Simulation summary

* monoclinic W2Mo2S7Se [Pm, monoclinic], biaxially strained by -2.4% in the (001) plane: PBE+D3(BJ) volume per atom 17 Å³/atom
* tetragonal Ga2SbBi [P4mm, tetragonal], external pressure of 6 GPa: PBE+D3+SOC (remark: doubtful) average band velocity magnitude at E_F 6.634 10⁵ m/s
* rhombohedral Y2Sc2InN5 (yttrium scandium indium nitride) [R3m, rhombohedral], biaxially strained by +1% in the (0001) plane: PBEsol volume per atom 13 Å³/atom
* trigonal TiSiC2 [P3m1, trigonal], under uniaxial strain of -2.4% in the [11-20] direction, other dimensions fixed: PET-OMat-S+D3(BJ) (machine-learned potential) ΔE vs. the undeformed cell 7.356 meV atom⁻¹, uniaxial normal stress (compression negative) -8.640 GPa
* tetragonal Mn3AgN (manganese silver nitride) [P-4m2, tetragonal], biaxially strained by -2% in the (001) plane: PET-OMat-S (machine-learned potential) (remark: doubtful) ΔE vs. the undeformed cell 5.451 meV atom⁻¹, avg. in-plane stress (+ = tension) -3.314 GPa
* rhombohedral HfZr4O10 (hafnium zirconium oxide) [R-3m, rhombohedral], external pressure of 15 GPa: PBEsol orientationally averaged effective hole mass (harmonic average) 0.704 mₑ
* CdZn2O3 [P63mc], +2.4% uniaxial strain along [0001], other dimensions held: PET-OMAD-S (machine-learned potential) min. optical phonon freq. at Γ (imag. as negative) 30.83 cm-1
* Sn2CGe [P-4m2], at 3 GPa: PET-OMAD-S (machine-learned potential) min. optical phonon freq. at Γ (imag. as negative) 76.41 cm-1
* trigonal WTiS3Se [P3m1, trigonal]: PBE (remark: doubtful: it includes the strain energy of another functional's geometry) formation energy -0.9 eV atom⁻¹
* tetragonal Al2PAs [P-4m2, tetragonal], biaxially strained by +2.4% in the (001) plane: optB86b-vdW theoretical bandgap 1.3 eV
* orthorhombic SnGeO4 [Cmmm, orthorhombic], +1.6% axial strain in the [100] direction: rigid-ion Morse (force field) min. optical phonon freq. at Γ (imag. as negative) 175.8 cm-1
* trigonal Cu-Pt-Al compound CuPt2Al [P3m1, trigonal], external pressure of 10 GPa: MACE-MPA-0 (machine-learned potential) volume per atom 14 Å³/atom
* D022 tantalum trialuminide, external pressure of 16 GPa: SCAN density of states within about 0.2 eV of the Fermi energy 0.105 states/eV per atom
* monoclinic ZrTiS4 (zirconium titanium sulfide) [P2/c, monoclinic]: PET-OMat-S (machine-learned potential) min. optical phonon freq. at Γ (imag. as negative) 22.81 cm-1
* WNbC2 [P4/mmm]: PET-OMat-S (machine-learned potential) Hill shear modulus 162.8 GPa, Young's modulus (Voigt–Reuss–Hill average) 416.8 GPa, elastic stiffness coefficient c11 518.5 GPa, elastic stiffness coefficient c12 271.1 GPa, elastic stiffness coefficient c13 152.9 GPa, elastic stiffness coefficient c33 648.8 GPa
* α-germanium(II) telluride [R3m, rhombohedral]: PBE unit cell dimension a 4.226 Å, c-axis length 10.90 Å, density 5.914 g/cm3, average nearest-neighbour interatomic distance 2.853 Å; vs experiment: a = 4.17, c = 10.66 Å (rhombohedral), density = 6.14 g/cm³
* orthorhombic lead zirconate titanate 50/50 (Pb2ZrTiO6) [Amm2, orthorhombic], biaxially strained by +1.5% in the (001) plane: PBEsol volume per atom 14 Å³/atom
* rhombohedral Sc2InAlO6 (scandium indium aluminum oxide) [R3, rhombohedral]: r2SCAN+D3(BJ)-ATM (remark: doubtful: it includes the strain energy of another functional's geometry) formation energy -3.2 eV atom⁻¹
* FeNiB2 [P21/c]: PBE (remark: doubtful: it includes the strain energy of another functional's geometry) energy difference ΔE with respect to the Pmn21 ordered configuration -2.796 meV atom⁻¹
* trigonal GaYN2 (gallium yttrium nitride) [P3m1, trigonal]: SevenNet-0+D3(BJ) (machine-learned potential) (remark: doubtful: it relaxed to a cell whose proportions differ from the given one's by over 8%) elastic stiffness coefficient c44 42.36 GPa, Poisson's ratio from the Hill-averaged bulk and shear moduli 0.387, longitudinal wave speed c_L in a polycrystal 5.634 km/s, polycrystalline shear wave velocity 2.416 km/s, Θ_D (elastic) 329.0 K
* CrFeAlSb [P21], -2% uniaxial strain along [001]: PET-OMat-S (machine-learned potential) volume per atom 15 Å³/atom
* rhombohedral Ba2LaTaO6 (barium lanthanum tantalum oxide) [R-3, rhombohedral], biaxially strained by -1% in the (0001) plane: PBEsol ε_⊥ (normal to the (0001) plane) 1.130 %
* Cu2ZnHfSe4 [I-4], +1% uniaxial strain along [001]: MACE-MPA-0 (machine-learned potential) ΔE vs. the undeformed cell 0.233 meV atom⁻¹, uniaxial normal stress (compression negative) 0.317 GPa
* AlB3Sb4 [C2/m]: LDA (remark: doubtful: it includes the strain energy of another functional's geometry) formation energy 0.4 eV atom⁻¹